Task: estimate the GGA-PBEsol result for Ir substituting for Co in CoNiSi2 in Pmmm (under -3.6% of biaxial strain in the (100) plane, 1 in 8).
Answer: density of states within about 0.4 eV of the Fermi energy 0.506 states/eV per atom

Task: estimate the GGA-PBE result for Mn2IrPt in C2/m (remark: not the ground state).
Answer: density of states within about 0.4 eV of the Fermi energy 1.116 states/eV per atom, spin polarisation near the Fermi level 28.64 % and maximum local spin moment 1.936 Bohr magnetons

Q: What does GGA-PBEsol give for a neutral Mn-on-Ni antisite in Ni4Mn3Al in Im-3m (32-atom cell) (remark: doubtful)?
A: The density of states within about 0.4 eV of the Fermi energy is 0.856 states/eV per atom, the spin polarisation near the Fermi level is -25.18 %, the total magnetization of the cell is 47.85 Bohr magnetons and the maximum local spin moment is 3.316 Bohr magnetons.

Task: estimate the GGA-PBE result for TiNiSi2 in P4/mmm.
Answer: density of states within about 0.4 eV of the Fermi energy 0.498 states/eV per atom